First-principles data

aluminum nitride, complex of interstitial N and a Zr dopant on an Al site, charge +1, spin 1/2, about C1 symmetry, nucleus: N with 4 Al at 1.86 to 1.91 Å, 2.79 Å from the atom with the most spin by DD-PBE0 on HSE06 geometries => isotropic ¹⁴N hfcc 6.40 MHz, ¹⁴N dipolar HFCC A<sub>dip</sub> (A∥ = A<sub>iso</sub> + 2A_dip) 1.73 MHz, ¹⁴N NQCC -0.45 MHz, net spin within the atom's Voronoi cell 0.031 electrons